Simulation summary

Crystal, Space group, Method, Remark, Incompressibility [GPa]
AgCo₂Ru₂, No. 107, r2SCAN, "doubtful: the run may have ended in a false, metastable or unconverged electronic or spin state", 92
Ag₄Ta, No. 12, PBEsol, -, 150
C₃SbTi₄, No. 166, PET-OMAD-S (machine-learned potential), -, 176
Zn2PbTe4, I-42m, PET-OMAD-S (machine-learned potential), -, 34
In₂Zn, No. 225, PET-OMat-S (machine-learned potential), -, 37
CoSe₅Ta, No. 63, rVV10, -, 45
Ir₂LiSc₄, No. 166, r2SCAN, -, 105
As₂MgO₆, No. 113, r2SCAN, -, 175
NiTa₃, No. 223, r2SCAN, -, 214
Ag₂F₂SeSr₂Te, No. 8, SevenNet-0 (machine-learned potential), -, 48
Ca₂S₃Se₃Sn₄, No. 10, SevenNet-l3i5 (machine-learned potential), -, 49
CdHgSe₂, No. 123, PBEsol, -, 72